Computed values

rev-vdW-DF2 gives the sublimation 1/2 In2(C7H16NO2)2(Me)4(s) → InC9H22NO2(g) (C7H16NO2 has SMILES COCCNCC(C)(C)[O-]) (molecular solid, P1̄, 2 f.u. per primitive cell, assumed isostructural with the aluminum analogue) (remark: this method missed its lab check on differences between like compounds; this functional's sublimation energies depend on the pseudopotentials) a static sublimation energy (no vibrations) of 138.5 kJ/mol and a sublimation enthalpy at 298 K (estimated as the static energy minus 2RT) of 133.6 kJ/mol.

r²SCAN gives Hᵢ–Sc_Si in 4H-carborundum (P6₃mc, no. 186) (4H host, defect of charge 0 at the Si site having 4 C atoms between 1.88 and 1.89 Å away) a Bader charge of C (one atom 3.2 Å from the defect's centre) of -2.72 e, a Bader charge of C (one atom 3.3 Å from the defect's centre) of -2.72 e, a Bader charge of Si (mean over 2 atoms 3.7 Å from the defect's centre) of 2.71 e and a Bader charge of Si (one atom 3.8 Å from the defect's centre) of 2.73 e.

r2SCAN+rVV10 predicts that near-interface O vacancy in GeO₂/Ge(001) (2.1 Å into the amorphous GeO2 from interface 1, total charge 0, reaction: Ge-Ge + HF → Ge-F + H-Ge) (remark: one path at one site in one model; the reactants have a lower arrangement; not checked against measurements) has an energy of the initial state relative to the neutral site alone and HF in the gas of -0.42 eV.

TASK predicts that O_i near the Al₂O₃/GaN(0001) interface (0.0 Å into the GaN from interface 2, the N face, (000-1), of GaN against Al2O3, bonded to 3 Ga at charge +2, bonded to 3 Al at charge -2) (remark: one site in one model; its depth differs with its charge; the same calculation in HSE06 missed its lab check) has a transition level above valence band of GaN (0/-2) of 0.92 eV.

PBEsol gives the band of the Ga-O stretch of OH bonded to Ga and Mo (one mode per cell) at the reacting site after the step O-H* + MoO2Cl2 → O-MoO2Cl* + HCl on a-InGaZnO₄ surface at a coverage of 6.9 OH/nm² (lateral cell size 1.2 nm²) (remark: one small patch, and a learned potential made the glass; the product may have lower forms) a mean length of the stretching bonds of 1.860 Å.

r²SCAN predicts that H bound to the C vacancy in titanium carbosilicide (P6₃/mmc, no. 194) (H coordinated by 6 Ti) has a vibrational energy ħω of H in the fixed host (lowest of three modes) of 88 meV, a vibrational energy ħω of H in the fixed host (middle of three modes) of 111 meV and a vibrational energy ħω of H in the fixed host (highest of three modes) of 111 meV.

r2SCAN molecular dynamics predicts that the recoil ejection of Si from the surface of reconstructed, unterminated β-Si₃N₄(0001) slab (Si atom 0.66 Å below the topmost atom, with 3 Si-N bonds to the surface, 17.81 eV recoil along the outward surface normal, 1.50 nm² cell, 0 K, single trajectory) has a gain in potential energy (at 44.06 fs) of 11.55 eV, a gain in potential energy (at 58.09 fs) of 11.46 eV, a gain in potential energy (at 76.22 fs) of 11.64 eV and a gain in potential energy (at 87.84 fs) of 13.79 eV.

r²SCAN predicts that the 12 O atoms (those within 4 Å of the defect) at an O vacancy (charge 0; the missing O was bonded to 2 In and 1 Ga; nearest metals Ga at 1.7 Å, In at 1.9 Å, In at 2.4 Å, In at 3.0 Å and Ga at 3.1 Å) in amorphous In-Ga-O with In:Ga = 2:1 (remark: not checked against measurements; a learned potential made the glass) has a mean initial-state O 1s binding-energy shift (relative to the same atoms without the defect) of 0.04 eV.

PBE0-D3(BJ)//ωB97X-D3(BJ) predicts that the reactant complex of the gas-phase ligand exchange SnCl2 + SiH2Cl2 → SnHCl + SiHCl3 (singlet) (remark: not checked against measurements) has an enthalpy at 298 K relative to the separated reactants of -28.9 kJ/mol.

LAK on r2SCAN geometries predicts that an In atom (bonded to 6 O; 3.46 Å from the defect) at interstitial H (charge -1; as H on metal; nearest metals Ga at 1.6 Å, Ga at 1.9 Å, Zn at 3.1 Å, In at 3.1 Å and Ga at 3.4 Å) in a-In–Ga–Zn–O with cation ratio In:Ga:Zn = 2:1:2 (remark: such values missed their lab check, which had only other elements; a learned potential made the glass; usually not the lowest form at this charge; includes a lasting rearrangement of the glass) has a quadrupole coupling C_Q of ¹¹⁵In of 80 MHz.

DD-PBE0 on HSE06 geometries gives v_In–Zr_In in bixbyite diindium trioxide (Ia3̄, no. 206) (charge -1, spin 1/2, on the In site with 6 O at a mean 2.18 Å and the In site with 6 O at a mean 2.19 Å, about C1 symmetry, nucleus: In with 6 O at 2.06 to 2.30 Å, 2.3 Å from the atom with the most spin) (remark: this charge is never the stable one) a quadrupole coupling eQVzz/h of ¹¹⁵In of 118 MHz and a net spin on the atom (in its Voronoi cell) of -0.006 electrons.

r2SCAN+rVV10 gives an N atom (bonded to 2 C and Hf, and to Hf of the surface; one of 2 alike) of intact adsorbed Hf(NMe2)4 on bare monoclinic HfO2(001) (coverage 0.95 per nm²) (remark: the surface is metastable, as it has a lower form; partly dissociated, with a bond stretched by over 18%; includes a rearrangement of the slab) a bond length N-C of 1.47 Å, a bond length N-Hf of 2.42 Å, a bond length N-Hf (to the surface) of 2.14 Å and a height above the adsorbate-free surface's top heavy atom of 1.3 Å.

r2SCAN on HSE06 geometries gives Mg_Al–Ga_Al in corundum (aluminum(III) oxide) (charge 0, spin 1/2, about C1 symmetry, nucleus: O with 3 Al at 1.86 to 1.95 Å and 1 Ga at 2.08 Å, 2.54 Å from the atom with the most spin) a quadrupole coupling eQVzz/h of ¹⁷O of 2.44 MHz and a net spin on the atom (in its Voronoi cell) of 0.055 electrons.

RPBE//rev-vdW-DF2 predicts that the reaction ScCp3* → ScCp2* + (Cp)* on Al/Sc-terminated Al3Sc(111) precovered with 2.5 CH3CH(CH2)CH3 per nm² (simulation cell of 2.03 nm² in the surface plane) (remark: the barrier may be too high, as the path starts above the reactants' lowest state; only an estimate, as no saddle converged; the reactant is unbound in this method, so this means little) has an activation barrier from the adsorbed reactant of 1.30 eV.

HISS + transition-state theory with r2SCAN prefactors gives a-In-Ga-Zn-O (In:Ga:Zn = 2:1:1) containing an H_i defect (sample #7, 171 atoms) (remark: a learned potential made the glass; the activation energy is too high, to judge by measurements) an activation energy of the defect's diffusivity (charge +1, 100 to 400 °C) of 1.03 eV and a log10 of the diffusivity's Arrhenius prefactor in cm²/s (charge +1, 100 to 400 °C) of -1.7.

harmonic transition-state theory on RPBE//rev-vdW-DF2 gives the conversion of Ta(CH₃)₃Cl₂* + H* to Ta(CH₃)₃Cl* + HCl* on the N termination of ε-TaN(101̄1) (remark: a much lower path may exist; only an estimate, as no saddle converged; a reactant or product has no intact minimum) a log10 of the forward rate constant in s⁻¹ (200 °C, per site at unit coverages) of -13.0, a log10 of the forward rate constant in s⁻¹ (300 °C, per site at unit coverages) of -8.3 and a log10 of the forward rate constant in s⁻¹ (400 °C, per site at unit coverages) of -4.9.

LAK with a full core hole on r2SCAN geometries gives an O atom (neighbours Zn at 1.92 Å (which has 4 O), Zn at 2.03 Å (4 O), In at 2.05 Å (4 O)) in a-In–Ga–Zn–O with cation ratio In:Ga:Zn = 1:3:2 (melt-quench model no. 7, without defects, 1 eV smearing, energy calibration from the experimental ZnO peak position) (remark: such values missed their lab check; a learned potential made the glass) an onset of the O K-edge absorption (where the cross-section reaches 0.25 Mb) of 531.23 eV, a centroid of the O K-edge absorption (over 528 to 548 eV) of 538.08 eV, a peak energy of the O K-edge absorption (1st of 2 peaks) of 534.0 eV and a peak energy of the O K-edge absorption (2nd of 2 peaks) of 537.7 eV.

a mean-field microkinetic model on optB88-vdW//rev-vdW-DF2 (worse than guessing on published processes) gives the WSi₂ film grown by thermal ALD from sequential WOF₄ and SiH₂Cl₂ exposures, in that order, on Si-terminated tetragonal-phase WSi₂(112) (doses: 10 Pa for 2 s then 100 Pa for 10 s, with 5 s purges) (remark: this model missed its lab check; some by-products' volatility is assumed; saturation is unsure, as dense layers rebuild the surface; no growth of WSi2, with solid SiO2 favoured; that may be false, as this functional puts deposition too far uphill) a net Si growth per cycle (200 °C) of 0.00 atoms/nm² and a net W growth per cycle (200 °C) of 0.013 atoms/nm².

r²SCAN gives Pd at the Σ13 (431)[1̄11] STGB in bcc Mo (solute on the Mo site 3.5 Å away from the interface plane, boundary area of 1.01 nm² per solute atom) (remark: this method missed its lab check) a segregation energy from a substitutional site in bulk Mo (negative if bound) of -0.17 eV.

r²SCAN predicts that an O atom (bonded to 3 In and 1 Ga; 2.92 Å from the defect) at an O vacancy (charge 0; the missing O was bonded to 3 In and 1 Ga; nearest metals Ga at 1.6 Å, In at 2.0 Å, In at 2.3 Å, In at 2.7 Å and Ga at 3.4 Å) in amorphous In-Ga-O with In:Ga = 3:1 (remark: not checked against measurements; a learned potential made the glass; it may ionize in a larger cell; with the core hole its sign may differ) has an initial-state O 1s binding-energy shift (relative to its element's mean in the defect-free film) of 0.15 eV and an initial-state O 1s binding-energy shift (relative to the same atom without the defect) of 0.10 eV.

HSE06 gives the Pᵢ defect in ordered Mg₀.₁₂₅Zn₀.₈₇₅Se (F4̄3m, no. 216) (atomically ordered alloy) (remark: a lower state may be missing; this method missed its lab check on levels) a zero phonon line (hole capture at charge 0) of 1.41 eV and a relaxation energy (hole capture at charge 0) of 1.08 eV.

RPBE-D3//r2SCAN+rVV10 gives ZrCp(NMe2)3 adsorbed on bare GaN(10-10) (coverage 0.55 × 10¹⁴ cm⁻², molecular state) (remark: not checked against measurements; partly dissociated, with a bond stretched by over 18%) an adsorption energy (negative if bound) of -3.33 eV.

HSE06 predicts that oxygen vacancy in amorphous In–Ti–O (In:Ti = 5:1) (average of 7 O sites with 3 nearest-neighbor In) (remark: a learned potential made the glass; not checked against measurements) has a lowest single-hop barrier (charge +2, the vacancy moves) of 0.54 eV.

RPBE on r2SCAN geometries predicts that Si migration by the vacancy mechanism in NbAl3 (I4/mmm) (on Al's site, paired with a vacancy of Al, rich limits set by the pure elements or spontaneous vacancies, ignoring other compounds) (remark: the same calculation in r2SCAN missed its lab check; diffusion in real samples may be far faster) has an activation energy of diffusion with equilibrium vacancies (Nb-rich) of 2.27 eV and an activation energy of diffusion with equilibrium vacancies (Al-rich) of 2.83 eV.

r2SCAN ΔSCF on r2SCAN+rVV10 geometries gives a surface Si atom (bonded to 3 Si, and to Si of the adsorbate; 1.9 Å below the adsorbate-free surface's top heavy atom) beside reacted Si2H6 (split into SiH3 (on Si) and ClH3Si (with Cl from the slab, with no bond to the surface)) on Si(111), with one Cl on each top Si atom (coverage 0.87 per nm²) (remark: its lab check passed, but had no case like this; other products may be lower) a core-level Si 2p3/2 binding energy (from the vacuum level of the adsorbate-free surface, calibrated to one measured line) of 104.99 eV, a core-level Si 2p3/2 binding-energy shift (relative to the substrate's own line) of -0.08 eV, an initial-state part of the Si 2p3/2 shift (relative to the substrate's own line) of -0.20 eV and a final-state (screening) part of the Si 2p3/2 shift (relative to the substrate's own line) of 0.12 eV.

rev-vdW-DF2 gives N outdiffusion at Ir(211) (stepped surface) (N coverage 9.6 atoms/nm² (7 per cell), most weakly bound atom moving from its most stable subsurface site (depth ≤ 2.15 Å) to its most stable surface site, the rest staying adsorbed) (remark: not checked against measurements) an overall barrier (without zero-point energy) of 0.44 eV, a zero-point correction to the barrier of -0.04 eV and a rate prefactor (300 °C) of 9.7e+12 s⁻¹.

one-shot HSE06 on r2SCAN+rVV10 orbitals and geometries gives a slab model of the tetragonal ZrO₂ (101) surface (P42/nmc, free-standing, 6 cation layers) (3.6 × 3.6 × 5.2 Å cell setting, bare surfaces, 2 Zr replaced by Lu in the 2nd cation layer and 1 O removed from the slab per 45 Å² cell) (remark: not checked against measurements) a solution energy (taking up bixbyite Lu2O3 and giving off monoclinic ZrO2) of -0.513 eV per Lu.

r²SCAN predicts that cleavage on the (101) plane of ZrO2 (P42/nmc) (tetragonal structure) (remark: this method missed its lab check; leaves out plastic flow and lattice trapping) has a Griffith mode-I fracture toughness (lowest over the crack front's directions) of 0.67 MPa m^0.5 and a Griffith mode-I fracture toughness (highest over the crack front's directions) of 0.70 MPa m^0.5.

PBEsol on rescaled r2SCAN geometries predicts that interstitial Cl (Clᵢ) diffusion in titanium disilicide (Cmcm, no. 63) (via a kick-out step in which Cl replaces a lattice Si atom) (remark: not checked against measurements; one hop wasn't confirmed by a DFT saddle, so a barrier may be higher; reaching this path from the most stable site may cost more) has a migration barrier for diffusion in three dimensions (without zero-point energy) of 1.62 eV and a migration barrier for diffusion in three dimensions (with zero-point energy from r2SCAN) of 1.59 eV.

r2SCAN+rVV10 gives S on O's site near the interface of amorphous HfO2 on monolayer WS2 (3.0 Å into the amorphous HfO2 from interface 1, at a site bonded to 3 Hf) (remark: one site in one model; shallow levels aren't counted; includes a wider rearrangement of the stack; a more oxidized form may be more stable) a stable charge with the Fermi level at the VBM of monolayer WS2 of 4 e and a stable charge with the Fermi level at the CBM of monolayer WS2 of 0.00 e.

r²SCAN predicts that Y,Mo-codoped polar orthorhombic HfO₂ (Pca2₁) with 6.25% Y and 3.12% Mo on the cation sites (σ = 0, single SQS configuration, Hf₂₉Y₂MoO₆₄) (remark: not checked against measurements) has a lattice constant a of 5.263 Å, a lattice constant b of 5.047 Å and a lattice constant c of 5.075 Å.

r²SCAN predicts that the Cl-N pair (Cl off-centre on a vacant Ru site and interstitial N) in Ru (P63/mmc) (96-site supercell, 3.52 Å apart, sharing no host neighbours, Cl beside 3 Ru, N beside 6 Ru) has a shortest N-Ru distance of 1.97 Å.